DFT results

rev-vdW-DF2 predicts that InSbO3 (R-3) has a calculated band gap of 2.8 eV.
HSE12s predicts that Al₅MnRh₆(010) (No. 65) (6.3 Å film) has a calculated band gap of 0.0 eV.
DFT (PBEsol) predicts that Au₃Ga₂Pd₃(101̄0) (No. 189) (18.3 Å film) has a calculated band gap of 0.0 eV.
DFT (r2SCAN) predicts that GeHfO₄(001) (No. 18) (11.0 Å film) has a calculated band gap of 2.4 eV.
DFT (PBEsol) predicts that the (10-10) surface of ZrAgAl (P-62m) (17.6 Å film) has a calculated band gap of 0.0 eV.
hybrid DFT (HSE06) gives AgCaGa₄(110) (No. 12) (5.1 Å film) a calculated band gap of 0.0 eV.
HSE03 predicts that Cd₆S₄SeTe (No. 5) has a calculated band gap of 0.2 eV.
DFT (r2SCAN) gives InSnGaTe3 (Fmm2) a calculated band gap of 0.0 eV.
HISS+SOC gives a (010) film of TaWMo2 (about 9 Å thick (on the ordered crystal's own axes), with Ti for the outermost Mo) a calculated band gap of 0.0 eV.
HISS gives body-centered cubic V(0001) (10.6 Å film) a calculated band gap of 0.0 eV. When bulk V (Im-3m) is measured, the band gap is 0 eV (a metal, no gap).
DFT (PBEsol) predicts that a (100)-oriented film of Pd₂Sb₂Sr (about 14 Å thick, with Pt for the outermost Pd) has a calculated band gap of 0.0 eV.
vdW-DF2 predicts that MgSSe₂Zn₂ (No. 8) has a calculated band gap of 2.0 eV.